Simulation summary

compound  symmetry  case  functional  remark  result
orthorhombic LiSrBS3  No. 62  (100) facet, terminated by half a plane of Li over S, from the bulk band edges  HSE06  -  ionization energy 5.87 eV
GdYWO6  No. 19  configurationally random alloy  r²SCAN  -  mixing energy 1.0 meV/atom; interaction parameter 0.017 eV per shared site; net spin moment 0.00 μB/atom; density 7.34 g/cm³; volume above Vegard's law 0.0 %
HfZrO4  Pc  F on O's site next to Sr on Hf's site, an ordered alloy  HSE06  -  binding energy (positive if they attract) (Fermi level at mid-gap) 0.77 eV; binding energy (positive if they attract) (Fermi level at the conduction band's bottom) 0.41 eV; binding energy (positive if they attract) (between neutral defects) 4.46 eV
monoclinic Ca4LaO(BO3)3  No. 8  antisite Ca on the La sublattice (Ca(La))  r²SCAN with HSE06 band edges  further charges may be stable  emission width at 300 K (electron capture at charge 0) 0.78 eV